{"compound": "trigonal Al3P2As(11-20) surface", "space_group": "P3m1", "system": "5.9 Å film", "method": "DFT-PBEsol", "electron affinity [eV]": 5.22}
{"compound": "PbSiCTe", "system": "ultrathin sheet", "method": "hybrid DFT (HSE06)", "remark": "doubtful", "electron affinity [eV]": 3.56}
{"compound": "trigonal Cd4As2S(11-20) surface", "space_group": "P3m1", "system": "8.9 Å film", "method": "DFT-PBE", "electron affinity [eV]": 4.08}
{"compound": "trigonal In2AlAsSb2(11-20) surface", "space_group": "P3m1", "system": "6.6 Å film", "method": "DFT-PBEsol", "electron affinity [eV]": 4.62}
{"compound": "SbAsN2", "system": "ultrathin sheet", "method": "SCAN", "electron affinity [eV]": 3.02}
{"compound": "CuPt-ordered InP0.5As0.5(11-20) surface", "space_group": "R3m", "system": "4.2 Å film", "method": "revPBE", "electron affinity [eV]": 3.37}
{"compound": "ordered In0.5Ga0.5Sb", "system": "(11-20) thin film, about 9 Å thick, with P for the outermost Sb", "method": "DFT-PBEsol", "electron affinity [eV]": 3.92}
{"compound": "2H-WTe2", "space_group": "P63/mmc", "system": "sheet, 4 layers", "method": "HSE06@PBE", "electron affinity [eV]": 3.46}
{"compound": "wurtzite gallium arsenide(11-20) surface", "space_group": "P63mc", "system": "6.0 Å film", "method": "DFT-PBEsol", "electron affinity [eV]": 4.52, "observed": "GaAs (F-43m): electron affinity 4.07 eV (300 K)"}
{"compound": "trigonal MoSTe", "space_group": "P-3m1", "system": "ultrathin sheet, 1 layer", "method": "PBE+D3(BJ)", "remark": "doubtful", "electron affinity [eV]": 3.27}
{"compound": "B3N2P", "space_group": "Imm2", "system": "(100) surface, 8.3 Å film", "method": "rSCAN", "electron affinity [eV]": 4.18}
{"compound": "orthorhombic LiSi2N3(110) surface", "space_group": "Cmc21", "system": "13.7 Å film", "method": "PBE+D3(BJ)", "electron affinity [eV]": 1.88}